DFT results

When an O vacancy near the interface of orthorhombic HfO2(100) on amorphous SiO2 (4.4 Å into the amorphous SiO2 from interface 1, at a site bonded to 2 Si, Fermi level at the VBM of orthorhombic HfO2, against O2 molecules) is calculated with DFT-HSE06 (remark: one site in one model; not checked against measurements), the ΔH_f (q = +1) is 1.73 eV and the ΔH_f (q = 0) is 5.91 eV. We ran HSE06 ΔSCF on r2SCAN+rVV10 geometries on a Cl atom (in AlCl2; bonded to Al, and to Zn of the surface) of reacted AlCl3 (split into AlCl2 (on O and Zn) and Cl (on Zn)) on hydroxylated wurtzite ZnO(0001) with a bridging OH density of 5.6 × 10¹⁴ cm⁻² (coverage 0.92 per nm²) (remark: its lab check passed, but had no case like this; the slab has an unscreened polarization field; the slab's own field lowers the top's lines by roughly 0.2 eV against the substrate's; other products may be lower) and found that its binding energy E_b of the chlorine 2p3/2 level with respect to the vacuum level of the surface without adsorbates (calibrated to one measured line) is 202.77 eV. When the ligand transfer F* + BCl3 → Cl* + BFCl2, which hands Cl to a top Al atom (originally bonded to 2 O and 2 F; already with 1 Cl in place of as many F) on fluorinated α-Al2O3(0001) with 10.2×10¹⁴ F/cm² (1.37 nm² cell) is calculated with transition-state theory on HSE06-D3(BJ)//r2SCAN+rVV10 (remark: r2SCAN+rVV10 missed its lab check on barriers; a lower path may exist; the saddle may be that of another motion; the starting surface has a lower form), the log10(rate/s⁻¹) per free site, from the gas at 1 Torr and 150 °C is -23.1, the log10(rate/s⁻¹) per free site, from the gas at 1 Torr and 250 °C is -18.6, the log10(rate/s⁻¹) per free site, from the gas at 1 Torr and 350 °C is -15.6, the log10 of the first-order rate constant in s⁻¹ for reaction of the adsorbed reactant at 150 °C is -16.6, the log10 of the first-order rate constant in s⁻¹ for reaction of the adsorbed reactant at 250 °C is -11.0 and the log10 of the first-order rate constant in s⁻¹ for reaction of the adsorbed reactant at 350 °C is -7.3. We ran DFT-r2SCAN on a Zn atom (bonded to 4 O; 2.81 Å from the defect) at interstitial H (charge -1; as a hydroxyl; nearest metals Zn at 2.2 Å, Zn at 2.4 Å, Zn at 2.4 Å, Zn at 2.4 Å and Zn at 2.8 Å) in amorphous Ga-Zn oxide (Ga:Zn = 1:5) (remark: not checked against measurements; a learned potential made the glass; it may ionize in a larger cell; metals trap two of the electrons, and in HSE06 such forms are almost never as stable as charge +1; includes a lasting rearrangement of the glass; without the cell's charged background, about 0.2 eV higher per unit of positive charge; with the core hole its sign may differ) and found that its Zn 1s binding energy shift without final-state effects, relative to the Zn average in the defect-free film is -0.19 eV and its Zn 1s BE shift (initial state only, same atom, defective minus pristine) is 0.02 eV. When platinum replacing zirconium in monoclinic zirconium oxide [No. 14] (net spin 1 μB at charge -3 and 0 μB at charge -4, in a metastable form at charge -3) is calculated with DFT-r2SCAN (remark: it has rearranged away from the named sites; one charge is never the lowest (negative U); the host also self-traps holes; such values missed their lab check), the emission FWHM at 0 K for hole capture in charge state -4 is 0.41 eV. When H interstitial in amorphous In-Ta-O (In:Ta = 5:1) is calculated with HISS (remark: a learned potential made the glass; not checked against measurements; single trapped electrons weren't searched, and may be lower in hybrids; some of its traps are shallow in r2SCAN, and may ionise in a larger cell), the standard deviation of the (+1/-1) charge transition level over sites is 0.28 eV and the site-to-site variation (standard deviation) of the +1/-1 level, after any energetically favorable hop at each charge is 0.26 eV. When the band of the bend of OH bonded to Ga and In (one mode per cell) at the reacting site after the step O-H* + O-SiH2(NHtBu)* → (O)2SiH2* + tBuNH2 (earlier: SiH2(NHtBu)2 binds at O-H and loses NHtBu as tBuNH2) on amorphous InGaZnO4 surface model (OH coverage = 6.9 nm⁻²) (1.2 nm² cell) is calculated with DFT-PBEsol (remark: not checked against measurements; one small patch, and a learned potential made the glass; the product may have lower forms), the IR intensity per cell with the field normal to the surface is 63 km/mol. When Ba on Hf's site next to F on O's site in monoclinic HfO2 [P21/c] (charge 0, spin 1/2, on the O site with 3 Hf at a mean 2.08 Å, about C1 symmetry, nucleus: O with 3 Hf at 2.05 to 2.11 Å, 2.66 Å from the atom with the most spin) is calculated with DFT-HSE06 (remark: this charge is never the stable one), the ¹⁷O Fermi contact term is -6.09 MHz, the anisotropic ¹⁷O hyperfine coupling constant b (A∥ = a + 2b) is -4.07 MHz, the quadrupolar coupling constant χ of oxygen-17 is -0.72 MHz, the EFG asymmetry (V_xx − V_yy)/V_zz is 0.77, the ∫(ρ↑ − ρ↓) dV over the atom's Voronoi cell is 0.022 electrons and the s-projected spin magnetization within the atom's PAW sphere is 0.001 electrons.